Computed values

According to optB88-vdW, YZnIn2 (C2/m) has a density of states within about 0.4 eV of the Fermi level of 0.382 states/eV per atom.